compound & method & remark & activation enthalpy at 298 K (one step) [kJ/mol] \\
\hline
gas-phase reaction In(OtBu)3 → In(OH)(OtBu)2 + Me2C=CH2 & r2SCAN-D4//PBE0-D3(BJ) & not checked against measurements & 222.4 \\